Calculated properties

1. MoP [#187], freestanding 0.84 nm (10-10) film, 6 atomic planes, asymmetric terminations, P-terminated upper surface with an ordered array of 9.7 N adatoms per nm², 300 K, current parallel to [1-210]: PBEsol on rescaled r²SCAN geometries (remark: not checked against measurements) conductance per unit width in the ballistic limit (Fermi energy shifted by -0.2 eV) 6.77 G₀/nm, conductance per unit width in the ballistic limit (Fermi energy shifted by -0.1 eV) 5.69 G₀/nm, conductance per unit width in the ballistic limit (Fermi energy shifted by +0.1 eV) 5.80 G₀/nm, conductance per unit width in the ballistic limit (Fermi energy shifted by +0.2 eV) 5.78 G₀/nm
2. Al3Sc [#221], freestanding 1.89 nm (111) film, 8 layers of atoms, upper face decorated with ordered hydrogen adatoms (3.5 nm⁻²), J ∥ [1-21], T = 300 K: PBEsol on rescaled r²SCAN geometries (remark: not checked against measurements) ballistic-limit G/W 8.06 G₀/nm, ballistic conductance per unit area 0.332 ×10¹⁵ S/m², Sharvin conductance per unit area relative to the bulk value 0.586, conductivity normalised by its bulk value at the same constant τ 0.340, fraction of the adsorbate-free film's ballistic conductance along the same lattice direction 0.894
3. Mo [#229], freestanding 0.18 nm (111) film, 2 ML, T = 300 K, I ∥ [10-1]: PBEsol on rescaled r²SCAN geometries (remark: not checked against measurements) conductance per unit width in the ballistic limit (Fermi energy shifted by -0.2 eV) 0.0001 G₀/nm, conductance per unit width in the ballistic limit (Fermi energy shifted by -0.1 eV) 0.000 G₀/nm, conductance per unit width in the ballistic limit (Fermi energy shifted by +0.1 eV) 0.000 G₀/nm, conductance per unit width in the ballistic limit (Fermi energy shifted by +0.2 eV) 0.0001 G₀/nm
4. Cu [Fm-3m], free-standing 0.72 nm thick (100) film, 4 atomic layers, 300 K, current along [001]: RPBE on rescaled r²SCAN geometries (remark: not checked against measurements) conductance per unit width in the ballistic limit (Fermi energy shifted by -0.2 eV) 9.21 G₀/nm, conductance per unit width in the ballistic limit (Fermi energy shifted by -0.1 eV) 9.25 G₀/nm, conductance per unit width in the ballistic limit (Fermi energy shifted by +0.1 eV) 10.5 G₀/nm, conductance per unit width in the ballistic limit (Fermi energy shifted by +0.2 eV) 10.9 G₀/nm